Formula, Space group, Theory, Remark, Energy of mixing from NbMo3 and WMo3 in the Immm structure [meV/atom]
Nb2WMo9, Immm, LDA, doubtful: it includes the strain energy of another functional's geometry, -3.823